DFT results

At the harmonic transition-state theory on optB88-vdW//rev-vdW-DF2 level, WO2I_ads → WOI_ads + O_ads on silicon-terminated tetragonal WSi2(112) (remark: the same calculation in rev-vdW-DF2 missed its lab check on barriers; the saddle has no imaginary mode on a rigid slab) shows a lg(k_fwd/s⁻¹) at 200 °C of 0.3, a lg(k_fwd/s⁻¹) at 300 °C of 2.5 and a lg(k_fwd/s⁻¹) at 400 °C of 4.0.
At the detailed balance with unit sticking on r²SCAN+rVV10//rev-vdW-DF2 level, H2 on a C54 TiSi2(131) surface terminated by both Si and Ti atoms (indexed with a < b < c) (remark: the same calculation in rev-vdW-DF2 missed its lab check on binding energies) shows a log10 k_des(200 °C) in s⁻¹ of 9.9, a log10 k_des(300 °C) in s⁻¹ of 10.6 and a log10 k_des(400 °C) in s⁻¹ of 11.0.
According to r²SCAN+rVV10, the reaction SiF4(g) → SiF3* + F* (dissociative adsorption) at two neighbouring rebonded atoms at a step's foot (bare Si and bare Si) on otherwise H-covered Si(001)-2×1 with rebonded SB steps (4.73 nm² cell) (remark: this method missed its lab check on barriers) has an activation barrier from the adsorbed state of 0.04 eV, a TS energy vs. separated reactants of 0.18 eV, a ΔE‡_rev of 2.28 eV and a ΔE‡_overall, largest rise from any state to a subsequent one of 0.18 eV.
At the RPBE//rev-vdW-DF2 level, the reaction Rh(cyclo[CCHCHCHCH])(C2H4)2* → Rh(C2H4)2* + cyclo[CCHCHCHCH]* on Rh(111) (remark: the saddle has no imaginary mode on a rigid slab; the top lies below the separated reactants or products) shows an activation energy from the adsorbed reactant of 0.37 eV.
According to ωB97X-D3(BJ), gaseous PbOCl⁺ (singlet, rearranged, cation of: chlorooxolead) has a Pb–O distance of 2.095 Å, a Pb–Cl distance of 2.648 Å and a chlorine–lead–oxygen angle of 40 degrees.
According to hybrid DFT (HSE06), Cr replacing Si in alpha-quartz SiO2 [P3_221, no. 154] (charge +1, spin 1/2, about C2 symmetry, nucleus: Si with 4 O at 1.59 to 1.67 Å, 3.17 Å from the atom with the most spin, mean of 2 alike) has a site spin magnetisation (Voronoi-cell integration) of 0.003 electrons, a site-projected net spin of p character (PAW sphere) of 0.001 electrons and a d-projected spin magnetization within the atom's PAW sphere of 0.001 electrons.
At the RPBE//r²SCAN+rVV10 level, the reaction Ga* + 3 F* + 3 HI(g) → Ga vacancy + GaI3(g) + 3 HF(g) at a top Ga atom (originally bonded to 5 F) on GaF3(01-12), fivefold site (2.01 nm² slab cell) (remark: r2SCAN+rVV10 missed its lab check on which materials etch) shows a net reaction energy per atom removed of 0.60 eV.
At the r²SCAN ΔSCF on r²SCAN+rVV10 geometries level, a surface Zr atom (bonded to 8 O; 1.9 Å below the adsorbate-free surface's top heavy atom) beside reacted SiH2Cl2 (split into SiH2 (on O) and 2 × Cl (on Zr)) on hydroxylated monoclinic ZrO2(-111), with 4.5 bridging OH per nm² (coverage 0.75 per nm²) (remark: its lab check passed, but had no case like this; its calibration, in a metal, may not carry over; other products may be lower; less sure for a transition metal in a compound) shows a Zr 3d5/2 core ionization energy (relative to the vacuum level of the surface with no adsorbate, calibrated using one experimental peak) of 186.19 eV.